ordered Zr₀.₅Ti₀.₅TaV₂Ge₂ (space group Pmm2), superlattice with 2/2 periodicity by DFT (PBEsol) => heat of formation -0.56 eV per atom